Simulation summary

According to r2SCAN meta-GGA, O6Rb2SnY2 in C2/m, monoclinic has a distance to the next valence band of 0.06 eV.
According to r2SCAN+rVV10, Br4Fr2Se in I4/mmm, tetragonal has a distance to the next valence band of 0.77 eV.
According to r2SCAN+rVV10, C18H20Ag2N8 in P-1, triclinic has a distance to the next valence band of 0.62 eV.
According to r2SCAN meta-GGA, KNa2SbF6 in R3 has a distance to the next valence band of 2.04 eV.
According to r2SCAN+rVV10, Fr2S4U in I4/mmm, tetragonal has a distance to the next valence band of 0.00 eV.
According to r2SCAN+rVV10, C22H28Cl6O9 in R3m, rhombohedral has a distance to the next valence band of 0.00 eV.
At the r2SCAN meta-GGA level, BeKS3Sc in Cmcm, orthorhombic shows a distance to the next valence band of 0.09 eV.
At the r2SCAN meta-GGA level, BiCaFO2 in P21/m, monoclinic shows a distance to the next valence band of 0.64 eV.